Computed values

When Al at the Zn position (Al_Zn) in wurtzite zinc oxide (P6₃mc, no. 186) (charge +1, C3v symmetry, local vibrational mode: the 4th highest of 5, 2-fold degenerate, in a phonon gap) is calculated with r²SCAN, the modal KE fraction (nearby Zn, 2nd highest value of 4) is 0.04, the modal KE fraction (nearby Zn, 3rd highest value of 4) is 0.03 and the normalized kinetic energy distribution (KED) weight of the Zn atom contributing 4th most to the mode out of 4 nearby is 0.03.

When Mg on In's site next to P on In's site in zinc-blende InP (F-43m) (charge -1, C1 symmetry, local vibrational mode: the 13th highest of 14 found about its light atoms, in a phonon gap) is calculated with r²SCAN (remark: further local modes may be missing), the fractional contribution of the defect's magnesium atom to the kinetic energy of the mode is 0.32, the kinetic energy fraction of the mode localized on a P neighbor at 2.56 Å from the defect Mg is 0.09, the mode KE fraction on one P at 2.51 Å from defect Mg (higher of 2 values) is 0.07, the fraction of the mode's kinetic energy on a nearby In atom (larger contribution of 2 such atoms) is 0.07, the squared amplitude of the normalised mass-weighted eigenvector on a P atom 2.51 Å from the defect Mg, smaller of 2 such values is 0.03 and the proportion of the vibrational mode's kinetic energy localised on one phosphorus atom 2.23 Å from the defect's phosphorus is 0.02.

We ran r²SCAN on a Cl–H defect pair (Cl_O–Hᵢ) in copper(I) oxide (Cu₂O) (Pn3̄m, no. 224) (charge -2, C1 symmetry, local vibrational mode: the 3rd highest of 3) (remark: the structure may be metastable in r2SCAN) and found that its fractional contribution of the defect's hydrogen atom to the kinetic energy of the mode is 0.98 and its angle between ⟨110⟩ and the displacement of the defect H atom is 3 deg.

When a B–Li defect pair (B_Ga–Li_Ga) in wurtzite gallium nitride (P6₃mc, no. 186) (charge -1, C1 symmetry, local vibrational mode: the 9th highest of 9, in a phonon gap) is calculated with r²SCAN, the modal KE fraction (N neighbour, 1.60 Å from defect B) is 0.42, the fractional contribution of the defect's lithium atom to the kinetic energy of the mode is 0.12, the fractional contribution of the defect's boron atom to the kinetic energy of the mode is 0.10 and the modal KE fraction (N neighbour, 1.66 Å from defect B) is 0.07.

We ran r²SCAN on a S–N defect pair (S_C–Nᵢ) in 4H-silicon carbide (4H polytype, charge -1, Cs symmetry, local vibrational mode: the only one) and found that its fractional contribution of the defect's nitrogen atom to the kinetic energy of the mode is 0.54, its mode kinetic energy fraction on the top contributor of 4 nearby C atoms is 0.09, its modal KE fraction (nearby C, 2nd highest value of 4) is 0.09, its modal KE fraction (nearby C, 3rd highest value of 4) is 0.06, its normalized kinetic energy distribution (KED) weight of the C atom contributing 4th most to the mode out of 4 nearby is 0.06 and its mode KE fraction on one Si at 1.75 Å from defect N (higher of 2 values) is 0.03.

When B on Al's site next to interstitial N in wurtzite AlN (P63mc) (charge +2, Cs symmetry, local vibrational mode: the 4th highest of 5) is calculated with r²SCAN (remark: may lie within the host's longitudinal optical band), the fractional contribution of the defect's nitrogen atom to the kinetic energy of the mode is 0.48, the fractional contribution to the mode kinetic energy from the greater contributor of 2 nitrogen atoms 1.42 Å from the defect's nitrogen is 0.19, the mode localization by kinetic energy fraction on the more weakly participating of 2 N neighbors 1.42 Å from the defect's N is 0.17 and the angle between the c axis and the displacement of the defect N atom is 34 deg.

When an Y–H defect pair (Y_Hf–Hᵢ) in hafnia (HfO₂) (Pca2₁, no. 29) (charge -2, C1 symmetry, local vibrational mode: the 2nd highest of 3) is calculated with r²SCAN, the fractional contribution of the defect's hydrogen atom to the kinetic energy of the mode is 0.95.

We ran r²SCAN on a N–Se defect pair (N_S–Se_S) in molybdenite (molybdenum disulphide) (P6₃/mmc, no. 194) (2H polytype, at the measured lattice, charge 0, C1 symmetry, local vibrational mode: the 2nd highest of 4) and found that its fractional contribution of the defect's nitrogen atom to the kinetic energy of the mode is 0.92, its kinetic energy fraction of the mode localized on a Mo neighbor at 2.00 Å from the defect N is 0.02, its kinetic energy fraction of the mode localized on a Mo neighbor at 2.01 Å from the defect N is 0.02 and its angle between the c axis and the displacement of the defect N atom is 86 deg.

We ran r²SCAN on a Hf–H defect pair (Hf_Al–Hᵢ) in rhombohedral LAO (R3̄c, no. 167) (charge +1, C1 symmetry, local vibrational mode: the highest of 4, an asymmetric La-H-La stretch) (remark: may depend on the cell's size and k-points) and found that its fractional contribution of the defect's hydrogen atom to the kinetic energy of the mode is 0.97 and its angle between the c axis and the displacement of the defect H atom is 72 deg.